Calculated properties

| compound | case | theory | remark | C_Q (e²qQ/h) of ¹⁷O [MHz] | quadrupole asymmetry parameter η |
|---|---|---|---|---|---|
| underdense amorphous InGaZnO4 of density 5.53 g/cm³ | O atom (neighbours Ga at 1.88 Å (which has 4 O), Ga at 1.91 Å (4 O), Zn at 2.06 Å (4 O), Zn at 2.40 Å (4 O); 2.29 Å from the defect) at an O vacancy (charge 0; the missing O was bonded to 1 In, 1 Ga and 1 Zn; nearest metals Zn at 2.2 Å, In at 2.2 Å, Ga at 2.6 Å, Zn at 3.2 Å and Zn at 3.3 Å) | LAK on r2SCAN geometries | such values missed their lab check; a learned potential made the glass; it may ionize in a larger cell | 2.50 | 0.15 |